{"formula": "Sc2CS", "sg": "R3m", "xc": "SevenNet-0 (machine-learned potential)", "remark": "without LO-TO splitting", "highest-frequency Γ mode without LO–TO splitting [cm⁻¹]": 499}
{"formula": "VMo", "sg": "Cmmm", "xc": "PET-OMAD-S (machine-learned potential)", "remark": "without LO-TO splitting", "highest-frequency Γ mode without LO–TO splitting [cm⁻¹]": 274}